{"formula": "CH₃OH* on Ru(0001) at an EtCp precoverage of 1.9 nm⁻²", "case": "1.59 nm² cell", "xc": "rev-vdW-DF2", "maximum C–H bond distance in the adsorbate [angstrom]": 1.11, "intra-adsorbate C–O bond length [angstrom]": 1.43, "intra-adsorbate O–H bond length [angstrom]": 0.99}